Calculated properties

SiHCH₃* → SiCH₃* + H* on Ru(0001) by optB88-vdW//rev-vdW-DF2 (remark: not checked against measurements; a bond is so stretched that an adsorbate may be little more than its pieces) -> reaction energy (each species adsorbed separately) -0.12 eV
silylation channel of the gas-phase CuCl + SiH<sub>4</sub> reaction leading to Cu(SiH<sub>3</sub>) + HCl by transition-state theory with Eckart tunneling on PBE0-D3(BJ)//ωB97X-D3(BJ) (remark: not checked against measurements) -> log10 of the rate constant in cm³ molecule⁻¹ s⁻¹ (100 °C, high-pressure limit) -20.8, log10 of the rate constant in cm³ molecule⁻¹ s⁻¹ (200 °C, high-pressure limit) -18.9, log10 of the rate constant in cm³ molecule⁻¹ s⁻¹ (300 °C, high-pressure limit) -17.6, log10 of the rate constant in cm³ molecule⁻¹ s⁻¹ (400 °C, high-pressure limit) -16.6
scission of surface-bound CH<sub>3</sub>OH into surface-bound CH<sub>3</sub> and OH on Ir(111) predosed with F to 13.6 atoms/nm², surface cell area 1.03 nm² by harmonic transition-state theory on RPBE//rev-vdW-DF2 (remark: only an estimate, as no saddle converged) -> log10 of the forward rate constant in s⁻¹ (200 °C) -3.6, log10 of the forward rate constant in s⁻¹ (300 °C) -0.8, log10 of the forward rate constant in s⁻¹ (400 °C) 1.2, log10 of the backward rate constant in s⁻¹ (300 °C, per site at unit coverages) 6.9
amorphous InGaZnO<sub>4</sub> bearing 6.9 OH groups per square nanometer, surface O atom (bonded to 2 Zn, and to B of the adsorbate; accepting an H bond from O; 1.2 Å below the adsorbate-free surface's top heavy atom) beside intact adsorbed BCl3, adsorbate coverage of 0.86 per nm² by r²SCAN ΔSCF on r²SCAN+rVV10 geometries (remark: its lab check passed, but had no case like this; one small patch, and a learned potential made the glass; the surface is metastable, as it has a lower form; a bond of the surface opens) -> core-level O 1s binding energy (from the vacuum level of the adsorbate-free surface, calibrated to one measured line) 536.01 eV, core-level O 1s binding-energy shift (relative to the substrate's own line) 1.46 eV, initial-state part of the O 1s shift (relative to the substrate's own line) 0.56 eV, final-state (screening) part of the O 1s shift (relative to the substrate's own line) 0.90 eV
gas-phase dissociative ionization e⁻ + MoF5(NHtBu) → MoF5 + NHtBu⁺ (rearranged) + 2 e⁻ by ωB97M-V//ωB97X-D3(BJ) (remark: not checked against measurements) -> thermochemical threshold energy at 0 K 6.90 eV
gas-phase reaction Ru(PhEt)(tBu-dad) → Ru(tBu-dad) + PhEt, PhEt: ethylbenzene, tBu-dad: 1,4-di-tert-butyl-1,4-diazabutadiene by ωB97M(2)//PBE0-D3(BJ) (remark: not checked against measurements; far from the other functionals; a ground state's spin is unsure) -> bond dissociation enthalpy at 298 K 360.8 kJ/mol
Ga<sub>2</sub>O<sub>3</sub> in the amorphous phase, O atom (bonded to 3 Ga at 1.83 to 2.01 Å), melt-quench model no. 2, without defects by LAK on r²SCAN geometries (remark: such values missed their lab check; a learned potential made the glass) -> quadrupole coupling C_Q of ¹⁷O 5.04 MHz
reaction HCl* + O* → OH* + Cl* on Al-terminated θ-CuAl2(001) by harmonic transition-state theory on r²SCAN+rVV10//rev-vdW-DF2 (remark: the same calculation in rev-vdW-DF2 missed its lab check on barriers; no saddle, as the path falls straight to the products) -> log10 of the forward rate constant in s⁻¹ (200 °C, per site at unit coverages) 12.9, log10 of the forward rate constant in s⁻¹ (300 °C, per site at unit coverages) 12.7, log10 of the forward rate constant in s⁻¹ (400 °C, per site at unit coverages) 12.6
C54-TiSi<sub>2</sub>, Si-site S (SSi) by r2SCAN (remark: not checked against measurements) -> lowest principal value of the elastic dipole (positive if it expands the crystal) -2.9 eV, middle principal value of the elastic dipole (positive if it expands the crystal) 0.0 eV, highest principal value of the elastic dipole (positive if it expands the crystal) 0.8 eV
gas-phase dissociation GeMe3(SiCl3)⁻ → GeMe3 + SiCl3⁻ by ωB97M-V//ωB97X-D3(BJ) (remark: not checked against measurements) -> dissociation energy at 0 K 0.81 eV
zinc-blende BN, B-site Ta (TaB), charge state 0, 2 unpaired spins by r2SCAN -> on-site force constant of Ta (in any direction) 35.9 eV/Å²
t-HfO<sub>2</sub>:Gd (P42/nmc) with 6.25% Gd on the cation sublattice and 1.56% charge-compensating V_O on the O sublattice, Hf<sub>30</sub>Gd<sub>2</sub>O<sub>63</sub> SQS supercell, one configuration, matched to the polar phase's (111) plane at -3% biaxial strain, own lowest-energy orientation by r²SCAN+rVV10 (remark: this method missed its lab check; the tetragonal cell is distorted, and is tetragonal only on average) -> mean static permittivity (at fixed strain) 23.4, static permittivity normal to the film (at fixed strain, with its fourfold axis at about 55° to the film's normal) 24.5, lowest principal static permittivity (at fixed strain) 16.3, middle principal static permittivity (at fixed strain) 25.4, highest principal static permittivity (at fixed strain) 28.5
Al<sub>2</sub>O<sub>3</sub>/Ge(001) interface with a nearby oxygen vacancy, 0.4 Å into the amorphous Al2O3 from interface 1, the upper (001) face of Ge against Al2O3, total charge 0, reaction: among the atoms of the O vacancy + H2, a step that breaks Ge-H, Ge-H and Al-O and forms Ge-H, Ge-H, Ge-O, O-Al, Al-O and Al-H by r²SCAN+rVV10 (remark: one path at one site in one model; not checked against measurements) -> energy of the initial state relative to the neutral site alone and H2 in the gas 0.42 eV, energy of the final state relative to the neutral site alone and H2 in the gas 0.83 eV
gaseous BMeBr2⁻, doublet, anion of: dibromo(methyl)borane by ωB97X-D3(BJ) -> zero-point energy 1.115 eV, lowest harmonic wavenumber 140 cm-1, highest harmonic wavenumber 3102 cm-1
zinc-blende GaAs, gallium–arsenic divacancy (VGa–VAs), charge +1, spin 1/2, about Cs symmetry, nucleus: As with 3 Ga at 2.45 Å, with the most spin by HSE06 (remark: sensitive to the k-mesh; the isotropic part lacks core polarization; in a test radical the isotropic part was over 25% off the all-electron value) -> principal ⁷⁵As hyperfine value (smallest in size) 222 MHz, principal ⁷⁵As hyperfine value (middle in size) 225 MHz, principal ⁷⁵As hyperfine value (largest in size) 694 MHz
gas-phase reaction SiH2I2 + NH3 → SiH2I(NH2) + HI by transition-state theory on ωB97M-V//PBE0-D3(BJ) (remark: not checked against measurements; the barrier from the reactants' complex may be much higher) -> log10 of the rate per molecule in s⁻¹ under 100 Pa of the co-reactant (200 °C) 0.5, log10 of the rate per molecule in s⁻¹ under 100 Pa of the co-reactant (300 °C) 0.9, log10 of the rate per molecule in s⁻¹ under 100 Pa of the co-reactant (400 °C) 1.1
dissociation step *Co(CO)(NO) → *Co(CO) + *NO on the (110) facet of CoSi<sub>2</sub> terminated by both Co and Si by harmonic transition-state theory on rev-vdW-DF2 (remark: this method missed its lab check on barriers) -> log10 of the forward rate constant in s⁻¹ (200 °C) 11.5, log10 of the forward rate constant in s⁻¹ (300 °C) 11.7, log10 of the forward rate constant in s⁻¹ (400 °C) 11.8, log10 of the backward rate constant in s⁻¹ (300 °C, per site at unit coverages) 2.5
gas-phase dissociation GeMe3(OtBu)⁺ → GeMe2(OtBu) + CH3⁺ by ωB97M-V//ωB97X-D3(BJ) (remark: not checked against measurements) -> dissociation energy at 0 K 4.54 eV
clean (111) surface of copper, bis(cyclopentadienyl)ruthenium adsorbed on a full inhibitor layer of pyridine (bound by pyridine → C5H4N* + ½ H2; 4.7 per nm²), less one molecule per cell,, 1.48 nm² supercell by transition-state theory on optB88-vdW//r²SCAN+rVV10 (remark: not checked against measurements; with estimated vibrations) -> Arrhenius activation energy of molecular desorption (250 °C) 0.69 eV, log10 of the rate constant of molecular desorption in s⁻¹ (150 °C) 8.0, log10 of the rate constant of molecular desorption in s⁻¹ (250 °C) 9.6, log10 of the rate constant of molecular desorption in s⁻¹ (350 °C) 10.7
NiSi2, (553) surface, fluorite structure, unreconstructed, terrace ending in a whole Si-Ni-Si layer, vicinal to (111), third lowest-energy edge termination in PBEsol at midway chemical potentials, whose least coordinated atom is Si with 4 neighbours, with 1 more Si atom per period than the crystal and its terraces would have by RPBE on rescaled PBEsol geometries (remark: not checked against measurements) -> surface energy (chemical potentials midway between the pure elements' limits) 1.1 J/m2
C (Fd-3m), Zn on C's site, in its lowest form at each charge by r2SCAN -> relaxation volume (charge -1, Fermi level at the valence band top) 10.3 Å³, relaxation volume (charge -1, Fermi level at the conduction band bottom) 9.4 Å³, slope of the formation energy with tensile biaxial strain in the (001) plane (charge -1, Fermi level at the valence band top) -516 meV/%, slope of the formation energy with tensile strain under uniaxial stress along [110] (charge -1, Fermi level at the valence band top, minimum over orientations) -294 meV/%, slope of the formation energy with tensile strain under uniaxial stress along [110] (charge -1, Fermi level at the valence band top, maximum over orientations) -215 meV/%
removal of one fluorine atom from an isolated CF<sub>3</sub>Br molecule to leave CF<sub>2</sub>Br by r²SCAN-D4//ωB97X-D3(BJ) (remark: not checked against measurements) -> bond dissociation energy at 0 K 5.05 eV
cubic In<sub>2</sub>O<sub>3</sub>, complex formed by In-site Si and O-site N (SiIn–NO), charge 0, C1 symmetry, local vibrational mode: the 4th highest of 7 found about its light atoms by r2SCAN (remark: its lab check passed, but had no case like this; the structure may be metastable in r2SCAN) -> harmonic wavenumber 666 cm-1, harmonic wavenumber (³⁰Si in place of ²⁸Si at the defect's Si) 661 cm-1, harmonic wavenumber (¹⁸O in place of ¹⁶O at a nearby O) 648 cm-1
the reaction AlFI* → AlI* + F* on Al-terminated Al3Ti(110) by harmonic transition-state theory on RPBE//rev-vdW-DF2 -> log10 of the forward rate constant in s⁻¹ (200 °C) 7.3, log10 of the forward rate constant in s⁻¹ (300 °C) 8.3, log10 of the forward rate constant in s⁻¹ (400 °C) 9.0, log10 of the backward rate constant in s⁻¹ (300 °C, per site at unit coverages) 11.6
4H-SiC, interstitial B (B<sub>i</sub>), spin state with total moment 1 μB for defect charge +2 and 0 μB for defect charge +1 by DD-r²SCAN -> transition level above valence band (+2/+1) 1.66 eV, transition level below conduction band (+2/+1) 1.84 eV
a-In–Ga–Zn–O with cation ratio In:Ga:Zn = 1:2:1, O atom (bonded to 2 Ga and 2 Zn; 3.61 Å from the defect) at interstitial H (charge -1; as H on metal; nearest metals Ga at 1.7 Å, Zn at 1.7 Å, Ga at 2.5 Å, Zn at 2.7 Å and Ga at 3.0 Å) by r2SCAN (remark: not checked against measurements; a learned potential made the glass; usually not the lowest form at this charge; includes a lasting rearrangement of the glass; without the cell's charged background, about 0.2 eV higher per unit of positive charge; with the core hole its sign may differ) -> initial-state O 1s binding-energy shift (relative to its element's mean in the defect-free film) 0.05 eV, initial-state O 1s binding-energy shift (relative to the same atom without the defect) 0.19 eV
bare TiN(100), MoF6 adsorbed on a full inhibitor layer of acetic acid (bound by AcOH → C2H3O2* + ½ H2; 5.6 per nm²), less one molecule per cell,, 1.78 nm² cell, gas at 10 Pa by transition-state theory on r²SCAN+rVV10 (remark: not checked against measurements; with estimated vibrations) -> log10 of the equilibrium fractional coverage by the intact molecule, ignoring reactions (400 °C) 0.0
a free-standing (100) film of 6 cation layers cut from polar orthorhombic (Pca21) ZrO2, polar axis c, 1×2 cell, bare, doped with 1 Al for Zr and 1 interstitial H per 51 Å² cell, dopants in the second cation layer by LDA on r²SCAN+rVV10 geometries (remark: not checked against measurements; the doped film is only metastable) -> solution energy (taking up corundum and H2O and giving off monoclinic ZrO2) 0.001 eV per Al, change on doping in the vacuum-level step (face near the dopants minus far face) -0.30 eV
bare monoclinic ZrO2(-111), surface Zr atom (bonded to 6 O, and to N of the adsorbate; 0.8 Å below the adsorbate-free surface's top heavy atom) beside intact adsorbed SiMe2(NMe2)2, coverage 0.75 per nm² by r²SCAN ΔSCF on r²SCAN+rVV10 geometries (remark: its lab check passed, but had no case like this; less sure for a transition metal in a compound) -> core-level Zr 3d5/2 binding-energy shift (relative to the substrate's own line) -0.14 eV, initial-state part of the Zr 3d5/2 shift (relative to the substrate's own line) -0.17 eV, final-state (screening) part of the Zr 3d5/2 shift (relative to the substrate's own line) 0.03 eV
silylation channel of the gas-phase TiBr<sub>4</sub> + Si<sub>2</sub>H<sub>6</sub> reaction leading to Ti(SiH<sub>3</sub>)Br<sub>3</sub> + SiH<sub>3</sub>Br by ωB97X-D3(BJ) -> Ti-Si distance (new bond in the first product) 2.50 Å, Ti-Si Mayer bond order (new bond in the first product) 0.96, Hirshfeld charge on the Ti in the first product 0.27 e, Si-Br distance (new bond in the second product) 2.21 Å, Si-Br Mayer bond order (new bond in the second product) 1.13, Hirshfeld charge on the Si in the second product 0.31 e
amorphous In-Ga-Zn oxide (In:Ga:Zn = 3:2:1), O atom (bonded to 1 In, 1 Ga and 2 Zn; 2.99 Å from the defect) at an O vacancy holding one H (charge -1; as H on metal; the missing O was bonded to 2 In and 2 Ga; nearest metals Ga at 2.0 Å, In at 2.1 Å, In at 2.2 Å, Ga at 2.2 Å and In at 3.5 Å) by HSE06 on r²SCAN geometries (remark: such values missed their lab check; a learned potential made the glass; metals trap two of the electrons, and in HSE06 such forms are almost never as stable as charge +1) -> quadrupole coupling C_Q of ¹⁷O -3.78 MHz
hexagonal wurtzite Ga<sub>0.67</sub>Sc<sub>0.33</sub>N(0001) slab between the N-terminated (111) surfaces of two NbN electrodes shorted together, 8-cation-layer film, minority cations ordered in zigzag chains, NaCl-type NbN electrodes strained to the film's lattice, monodomain, sharp interfaces by r²SCAN+rVV10 (remark: not checked against measurements) -> lower principal strain of the electrode to fit the film (positive if tensile) 6.2 %, higher principal strain of the electrode to fit the film (positive if tensile) 6.2 %